Calculated properties

Within DFT (PBE), FeTi [Pm-3m] is found to have a N(E) within ~0.4 eV of E_F of 0.406 states/eV per atom.